Relaxed structures from a DFT study of atomic Ta adsorbed on Si-terminated TaSi2(10-12) precovered with 15.7 Si per nm²

They can include metastable forms and reference structures, such as a clean host or a free molecule. Learned potentials proposed many of the starting structures, and made any amorphous part.

A slab (Si84Ta28), relaxed in rev-vdW-DF2 with the first 45 atoms held:
112
Lattice="14.3049 0 0 -4.6427 10.6756 0 0 0 25" pbc="T T F"
Si 10.787 1.638 6
Si 6.519 2.264 6.038
Si -0.298 5.197 6
Si 9.74 5.822 6.038
Si 2.923 8.755 6
Si -1.344 9.381 6.038
Si 13.721 0.529 6.488
Si 2.636 4.087 6.488
Si 5.857 7.646 6.488
Ta 8.317 0.564 6.88
Si 4.068 1.101 6.86
Ta 11.538 4.123 6.88
Si 7.289 4.66 6.86
Ta 0.454 7.681 6.88
Si 10.509 8.218 6.86
Ta 0.257 3.004 7.31
Ta 3.478 6.563 7.31
Ta 6.698 10.121 7.31
Ta 1.67 0.107 7.74
Ta 4.891 3.665 7.74
Ta 8.112 7.224 7.74
Si 9.069 3.049 7.759
Si -2.015 6.607 7.759
Si 1.205 10.166 7.759
Si 12.182 1.921 8.132
Si 1.098 5.48 8.132
Si 4.319 9.038 8.132
Si 6.761 2.045 8.581
Si 2.493 2.671 8.62
Si 9.981 5.604 8.581
Si 5.714 6.229 8.62
Si -1.103 9.162 8.581
Si 8.935 9.788 8.62
Si 9.695 0.936 9.069
Si -1.389 4.494 9.069
Si 1.831 8.053 9.069
Si 0.042 1.508 9.442
Si 3.263 5.067 9.442
Si 6.483 8.625 9.442
Ta 4.291 0.971 9.461
Ta 7.512 4.53 9.461
Ta 10.733 8.088 9.461
Ta 10.536 3.411 9.891
Ta -0.548 6.97 9.891
Ta 2.672 10.528 9.891
Ta 11.947 0.502 10.326
Si 5.036 3.458 10.328
Si 8.252 7.013 10.344
Si -2.827 10.568 10.286
Ta 0.865 4.088 10.351
Ta 4.08 7.636 10.373
Si 8.195 2.285 10.693
Si 11.406 5.854 10.701
Si 0.289 9.427 10.672
Si 4.92 10.148 11.14
Si 2.761 2.486 11.156
Si 12.783 3.081 11.16
Si 5.92 5.983 11.248
Si 1.712 6.637 11.175
Si 9.193 9.555 11.15
Si 5.711 1.316 11.591
Si 8.951 4.91 11.622
Si -2.197 8.44 11.63
Ta 0.295 1.406 11.994
Si 2.412 9.047 12.049
Si 10.402 1.906 12.096
Si -0.746 5.511 12.114
Ta 6.745 8.479 12.133
Ta 3.46 4.941 12.157
Ta 3.274 0.25 12.353
Ta 6.536 3.752 12.473
Ta 9.727 7.357 12.515
Si 12.351 0.29 12.936
Ta 7.898 0.924 12.924
Ta 11.183 4.438 12.934
Ta 0.023 8.057 12.863
Si 1.001 3.869 13.02
Si 4.322 7.556 13.035
Si 4.283 2.557 13.242
Si -3.641 9.808 13.195
Si 7.46 6.1 13.361
Si 8.889 3.262 13.499
Si 12.91 2.582 13.686
Si -2.304 6.85 13.655
Si 5.446 10.382 13.683
Si 0.856 10.466 13.69
Si 1.614 6.293 13.751
Si 1.811 1.548 14.163
Si 8.296 9.007 14.264
Si 3.4 9.433 14.528
Si 4.133 5.742 14.734
Si 2.823 3.628 14.784
Si 6.23 7.789 14.806
Si 6.189 2.107 14.912
Si 9.499 6.165 14.943
Si -1.635 10.124 14.888
Si 6.204 4.511 15.036
Si 1.311 8.596 15.34
Si 0.662 4.735 15.442
Si -1.036 7.836 15.394
Ta 10.499 8.492 15.395
Si 8.676 1.825 15.487
Si 10.044 3.92 15.494
Si -1.848 4.411 15.483
Si 0.371 0.327 15.692
Si 10.843 0.779 15.759
Si 5.047 0.142 16.115
Si 12.9 1.965 16.086
Si 7.426 6.205 16.168
Si 2.24 6.433 16.192
Si 5.16 9.364 16.207
Si -2.604 6.525 16.598

A slab (Si84Ta28), relaxed in rev-vdW-DF2 with the first 45 atoms held:
112
Lattice="14.3049 0 0 -4.6427 10.6756 0 0 0 25" pbc="T T F"
Si 10.787 1.638 6
Si 6.519 2.264 6.038
Si -0.298 5.197 6
Si 9.74 5.822 6.038
Si 2.923 8.755 6
Si -1.344 9.381 6.038
Si 13.721 0.529 6.488
Si 2.636 4.087 6.488
Si 5.857 7.646 6.488
Ta 8.317 0.564 6.88
Si 4.068 1.101 6.86
Ta 11.538 4.123 6.88
Si 7.289 4.66 6.86
Ta 0.454 7.681 6.88
Si 10.509 8.218 6.86
Ta 0.257 3.004 7.31
Ta 3.478 6.563 7.31
Ta 6.698 10.121 7.31
Ta 1.67 0.107 7.74
Ta 4.891 3.665 7.74
Ta 8.112 7.224 7.74
Si 9.069 3.049 7.759
Si -2.015 6.607 7.759
Si 1.205 10.166 7.759
Si 12.182 1.921 8.132
Si 1.098 5.48 8.132
Si 4.319 9.038 8.132
Si 6.761 2.045 8.581
Si 2.493 2.671 8.62
Si 9.981 5.604 8.581
Si 5.714 6.229 8.62
Si -1.103 9.162 8.581
Si 8.935 9.788 8.62
Si 9.695 0.936 9.069
Si -1.389 4.494 9.069
Si 1.831 8.053 9.069
Si 0.042 1.508 9.442
Si 3.263 5.067 9.442
Si 6.483 8.625 9.442
Ta 4.291 0.971 9.461
Ta 7.512 4.53 9.461
Ta 10.733 8.088 9.461
Ta 10.536 3.411 9.891
Ta -0.548 6.97 9.891
Ta 2.672 10.528 9.891
Ta 11.953 0.51 10.314
Si 5.038 3.452 10.318
Si 8.268 7.048 10.343
Ta 4.081 7.625 10.337
Si -2.839 10.578 10.304
Ta 0.865 4.071 10.356
Si 11.393 5.875 10.65
Si 8.174 2.291 10.694
Si 0.315 9.422 10.668
Si 2.748 2.465 11.186
Si 12.787 3.057 11.153
Si 5.909 5.968 11.192
Si 1.716 6.639 11.157
Si 9.161 9.532 11.193
Si 4.918 10.162 11.188
Si 5.726 1.308 11.604
Si 8.851 4.959 11.649
Si -2.183 8.416 11.634
Si 10.367 1.907 12.041
Ta 6.724 8.488 12.017
Si 2.472 9.01 12.032
Ta 0.287 1.398 12.12
Ta 3.475 4.947 12.118
Si -0.742 5.505 12.108
Ta 3.316 0.215 12.363
Ta 6.512 3.718 12.485
Ta 9.719 7.337 12.612
Ta 11.075 4.491 12.786
Si 12.16 0.262 12.902
Ta 7.951 0.896 12.929
Ta 0.065 8.072 12.881
Si 1.008 3.963 13.005
Si 4.424 7.48 12.964
Si -3.631 9.759 13.154
Si 4.24 2.583 13.282
Si 7.317 6.214 13.252
Si 8.876 3.287 13.467
Si 1.738 6.332 13.649
Si -2.182 6.805 13.576
Si 12.721 2.892 13.681
Si 0.934 10.464 13.699
Si 10.125 0.06 14.053
Si 2.123 1.345 14.277
Si 3.589 9.244 14.395
Si 7.612 8.379 14.514
Si 13.8 0.343 14.689
Si 4.398 5.684 14.668
Si 2.853 3.764 14.804
Si 6.348 2.111 14.888
Si -1.289 10.129 14.99
Si 6.503 4.608 15.052
Ta 0.348 2.77 15.192
Si 10.405 5.928 15.187
Si 9.963 8.697 15.205
Si 10.564 3.582 15.258
Si -0.923 7.846 15.389
Si 1.451 8.645 15.415
Si 8.748 1.817 15.452
Si 8.075 6.271 15.643
Si 2.487 6.463 15.942
Si 5.631 9.018 15.855
Si -0.474 5.004 16.061
Si 5.281 0.229 16.218
Si 12.327 2.273 16.213
Si 10.588 0.602 16.419
Si 1.704 4.439 16.942
Si -2.159 6.463 16.852

A slab (Si84Ta28), relaxed in rev-vdW-DF2 with the first 45 atoms held:
112
Lattice="14.3049 0 0 -4.6427 10.6756 0 0 0 25" pbc="T T F"
Si 10.787 1.638 6
Si 6.519 2.264 6.038
Si -0.298 5.197 6
Si 9.74 5.822 6.038
Si 2.923 8.755 6
Si -1.344 9.381 6.038
Si 13.721 0.529 6.488
Si 2.636 4.087 6.488
Si 5.857 7.646 6.488
Ta 8.317 0.564 6.88
Si 4.068 1.101 6.86
Ta 11.538 4.123 6.88
Si 7.289 4.66 6.86
Ta 0.454 7.681 6.88
Si 10.509 8.218 6.86
Ta 0.257 3.004 7.31
Ta 3.478 6.563 7.31
Ta 6.698 10.121 7.31
Ta 1.67 0.107 7.74
Ta 4.891 3.665 7.74
Ta 8.112 7.224 7.74
Si 9.069 3.049 7.759
Si -2.015 6.607 7.759
Si 1.205 10.166 7.759
Si 12.182 1.921 8.132
Si 1.098 5.48 8.132
Si 4.319 9.038 8.132
Si 6.761 2.045 8.581
Si 2.493 2.671 8.62
Si 9.981 5.604 8.581
Si 5.714 6.229 8.62
Si -1.103 9.162 8.581
Si 8.935 9.788 8.62
Si 9.695 0.936 9.069
Si -1.389 4.494 9.069
Si 1.831 8.053 9.069
Si 0.042 1.508 9.442
Si 3.263 5.067 9.442
Si 6.483 8.625 9.442
Ta 4.291 0.971 9.461
Ta 7.512 4.53 9.461
Ta 10.733 8.088 9.461
Ta 10.536 3.411 9.891
Ta -0.548 6.97 9.891
Ta 2.672 10.528 9.891
Ta 11.947 0.517 10.333
Si 5.046 3.461 10.32
Ta 0.854 4.077 10.293
Si 8.244 7.019 10.349
Ta 4.083 7.622 10.348
Si -2.839 10.575 10.282
Si 8.184 2.284 10.677
Si 11.405 5.831 10.711
Si 0.277 9.425 10.666
Si 12.783 3.055 11.142
Si 4.949 10.117 11.132
Si 2.765 2.503 11.154
Si 5.937 5.987 11.238
Si 1.707 6.625 11.195
Si 9.194 9.565 11.183
Si 5.676 1.32 11.582
Si 8.937 4.869 11.631
Si -2.154 8.463 11.583
Si 2.393 8.989 11.991
Ta 0.334 1.409 12.057
Si 10.352 1.951 12.076
Si -0.702 5.478 12.131
Ta 3.484 4.962 12.175
Ta 6.759 8.489 12.185
Ta 3.243 0.263 12.358
Ta 6.532 3.742 12.469
Ta 9.744 7.307 12.484
Si 12.274 0.466 12.888
Ta 7.852 0.881 12.876
Si 1.119 3.895 12.867
Ta 0.024 8.034 12.85
Ta 11.107 4.436 13.015
Si 4.36 7.539 12.972
Si -3.608 9.73 13.219
Si 4.301 2.56 13.277
Si 7.426 6.137 13.308
Si 8.825 3.2 13.549
Si -2.226 6.857 13.518
Si 5.251 10.222 13.607
Si -1.01 3.191 13.655
Si 0.786 10.468 13.712
Si 1.602 6.284 13.865
Si 1.907 1.556 14.297
Si 8.662 8.668 14.333
Si 3.217 9.297 14.318
Si -0.241 0.553 14.635
Si 2.775 3.722 14.728
Si 4.276 5.785 14.692
Si 6.203 2.064 14.929
Si 9.686 6.18 14.904
Si -1.547 10.235 14.931
Si 6.345 4.525 15.03
Si 6.393 7.744 15.017
Ta 7.078 10.399 15.221
Si 1.223 8.561 15.347
Si 8.563 1.499 15.366
Si 11.754 2.363 15.446
Si -1.139 7.936 15.379
Si 9.781 3.766 15.664
Si -2.413 5.965 15.817
Si -0.939 4.099 15.992
Si 1.246 5.038 15.991
Si 5.104 0.163 16.186
Si 7.692 6.085 16.241
Si 4.743 9.071 16.156
Si 2.766 6.897 16.311
Si 9.928 0.496 17.076

A slab (Si84Ta28), relaxed in rev-vdW-DF2 with the first 45 atoms held:
112
Lattice="14.3049 0 0 -4.6427 10.6756 0 0 0 25" pbc="T T F"
Si 10.787 1.638 6
Si 6.519 2.264 6.038
Si -0.298 5.197 6
Si 9.74 5.822 6.038
Si 2.923 8.755 6
Si -1.344 9.381 6.038
Si 13.721 0.529 6.488
Si 2.636 4.087 6.488
Si 5.857 7.646 6.488
Ta 8.317 0.564 6.88
Si 4.068 1.101 6.86
Ta 11.538 4.123 6.88
Si 7.289 4.66 6.86
Ta 0.454 7.681 6.88
Si 10.509 8.218 6.86
Ta 0.257 3.004 7.31
Ta 3.478 6.563 7.31
Ta 6.698 10.121 7.31
Ta 1.67 0.107 7.74
Ta 4.891 3.665 7.74
Ta 8.112 7.224 7.74
Si 9.069 3.049 7.759
Si -2.015 6.607 7.759
Si 1.205 10.166 7.759
Si 12.182 1.921 8.132
Si 1.098 5.48 8.132
Si 4.319 9.038 8.132
Si 6.761 2.045 8.581
Si 2.493 2.671 8.62
Si 9.981 5.604 8.581
Si 5.714 6.229 8.62
Si -1.103 9.162 8.581
Si 8.935 9.788 8.62
Si 9.695 0.936 9.069
Si -1.389 4.494 9.069
Si 1.831 8.053 9.069
Si 0.042 1.508 9.442
Si 3.263 5.067 9.442
Si 6.483 8.625 9.442
Ta 4.291 0.971 9.461
Ta 7.512 4.53 9.461
Ta 10.733 8.088 9.461
Ta 10.536 3.411 9.891
Ta -0.548 6.97 9.891
Ta 2.672 10.528 9.891
Ta 11.946 0.526 10.321
Si 5.043 3.443 10.316
Ta 0.866 4.046 10.322
Si 8.27 7.051 10.348
Ta 4.074 7.62 10.332
Si -2.811 10.583 10.327
Si 8.155 2.288 10.697
Si 11.402 5.874 10.661
Si 0.29 9.431 10.713
Si 2.774 2.454 11.188
Si 12.775 3.06 11.214
Si 5.91 5.988 11.181
Si 1.694 6.646 11.204
Si 9.153 9.541 11.197
Si 4.921 10.175 11.205
Si 8.877 4.958 11.637
Si 5.631 1.324 11.675
Si -2.168 8.451 11.684
Ta 0.335 1.388 12.01
Ta 6.758 8.522 12.044
Si 2.457 9.011 12.045
Si 10.384 1.908 12.061
Ta 3.472 4.981 12.062
Si -0.703 5.455 12.079
Ta 6.523 3.754 12.422
Ta 3.239 0.245 12.56
Ta 9.724 7.323 12.597
Ta 11.109 4.473 12.792
Si 12.163 0.295 12.915
Ta 7.896 0.908 12.93
Si 1.073 3.833 12.945
Ta 0.106 7.969 12.887
Si 4.498 7.545 12.962
Si 7.331 6.221 13.208
Si -3.695 9.752 13.171
Si 4.195 2.788 13.304
Si 8.875 3.28 13.444
Si -2.186 6.776 13.535
Si 1.632 6.029 13.838
Si 0.871 10.447 13.821
Si -1.178 3.557 14.037
Si 10.105 0.155 14.108
Si 1.684 1.8 14.228
Si 3.553 9.327 14.381
Si 4.19 5.706 14.525
Si 7.508 8.405 14.629
Si 13.739 0.874 14.672
Si 6.28 2.252 14.793
Si 6.399 4.746 14.959
Si -1.947 9.753 15.077
Si 10.605 3.551 15.164
Si 10.39 5.948 15.167
Si 1.501 8.328 15.252
Si 9.771 9.239 15.342
Ta 3.933 1.286 15.377
Si -0.955 7.662 15.415
Si 8.651 1.922 15.463
Si 8.074 6.288 15.6
Si 5.512 9.085 15.924
Si 2.63 3.21 16.062
Si 1.254 5.035 16.068
Si 12.381 2.215 16.21
Si -0.986 4.446 16.343
Si 2.898 6.72 16.359
Si 10.431 0.686 16.503
Si 0.549 10.13 16.459
Si -2.296 6.357 16.929
